Computed values

We ran r²SCAN on the Sr3Sb2O8 (10-11) surface (R-3m, rhombohedral) and found that its surface energy is 1.08 J/m².

We ran r²SCAN on the (100) facet of Ni-Ga compound Ni3Ga (Pm-3m, cubic) and found that its surface energy is 2.21 J/m².

When chlorine substituting for sulfur (Cl_S) in mercury zinc sulfide (Hg3ZnS4) (P-43m, cubic) is calculated with a hydrogen-like model (on r2SCAN+rVV10's band mass) (remark: a hydrogen-like estimate), the defect's donor level, below the conduction-band bottom is 0.00 eV and the defect's deepest level, from the nearer band edge is 0.00 eV.

We ran r²SCAN on titanium germanide (TiGe) (Pnma, orthorhombic) and found that its volume is 16.0 Å³ per atom.